Simulation summary

## Ir2Pd3 (Immm), (001) surface, 13.6 Å film
DFT (PBEsol) results
work function: 5.0 eV

## Mo3TlTe3 (P63/m), (10-10) facet, slab thickness = 8.2 Å
DFT (PBEsol) results
work function: 3.7 eV

## hcp La, (0001) facet, slab thickness = 12.1 Å
DFT (PBE) results
work function: 3.2 eV
experiment: La (α, hexagonal, P63/mmc): work function = 3.5 eV

## VWN2 (Imm2), (1 0 0) facet, slab thickness = 9.8 Å
vdW-DF-C09 results
work function: 4.3 eV